We ran DFT-HSE06 on NaNbO3 (Pm-3m) and found that its calculated band gap is 3.0 eV. Experiment gives NaNbO3 (Pm-3m) a band gap of 3.29 eV (cubic perovskite).

When GeSi11 (Cm, no. 8) is calculated with HSE06@PBE, the calculated band gap is 1.2 eV.